First-principles data

Formula & Space group & System & Functional & Calculated minimum direct band gap [eV] \\
\hline
Li2AcBS4 & I-42m & (100) surface, 12.6 Å film & HSE06 & 2.934 \\
ZnCaBaP2 (100) surface & No. 36 & 8.3 Å thick film & r²SCAN+rVV10 & 1.100 \\